formula, space group, case, lab value, theory, E_f [eV/atom]
SbPH3Cl3, P21/m, -, -, r2SCAN+D4, -0.57
VMo3Si8, P4/mmm, -, -, r2SCAN meta-GGA, -0.45
KMoO2(AsO4), C2/c, -, -, r2SCAN+rVV10, -1.87
MgNiTeO6, P-31c, -, -, r2SCAN+U, -1.49
EuTeS3, P21/m, -, -, r2SCAN+D3, -0.96
CaIrSn2, Cmcm, -, -, DFT (PBE), -0.56
RbOH·H2O, P21, -, "RbOH(H2O) (phase not stated): formation enthalpy -178.98 kcal/mol (single crystal, 298 K)", HSE06+D3, -1.31
TaCrGe, P-62m, no spin, -, r2SCAN meta-GGA, -0.18
Na4CuGa5O10, C2/m, no spin, -, r2SCAN meta-GGA, -1.88
ThGeF8, Cmcm, -, -, r2SCAN+rVV10, -3.49
BC6, R-3m, -, -, r2SCAN meta-GGA, 0.22
WMo2Re5, Cmmm, -, -, DFT (PBE), 0.14
Cu2NiMn3O8, R-3m, -, -, r2SCAN meta-GGA, -1.61
Rb2SbBrCl4, Cm, -, -, r2SCAN+rVV10, -1.65
Rb2AgRhBr6, P-3m1, -, -, r2SCAN+rVV10, -1.11
SrLa2I6, Fmmm, -, -, r2SCAN+rVV10, -1.68
Os3As2P4, Pnnm, -, -, r2SCAN meta-GGA, -0.48
Li11Bi2I5, R3m, -, -, r2SCAN+rVV10, -0.99
LuIrS3, Pnma, -, -, r2SCAN+rVV10, -1.36
Sr2TaO3(BO3), P21/m, -, -, r2SCAN meta-GGA, -3.13
ScZr, P-6m2, -, -, DFT (PBE), 0.00
Sr2MnI2F4, I4/mmm, -, -, r2SCAN+rVV10, -2.97
PtS2Br6, P-1, -, -, r2SCAN+rVV10, -0.15
Cs2P3, R-3c, -, -, r2SCAN+rVV10, -0.60
BaGeN2, Cmce, -, -, DFT (PBE), -0.49
Mn2FeRuO6, R3, -, -, r2SCAN+U, -1.68
Mn5RuO8, C2/m, -, -, r2SCAN meta-GGA, -1.86
KLiTe, P63/mmc, -, -, DFT (PBE), -1.04
Sr4V3O10, I4/mmm, -, -, r2SCAN meta-GGA, -3.04
Mg2Co3Cu, P63/mmc, -, -, DFT (PBE), -0.01
LaSnTe, I4/mmm, -, -, DFT (PBE), -1.08
Ba2CoTi2O7, P-421m, -, -, r2SCAN+U, -2.99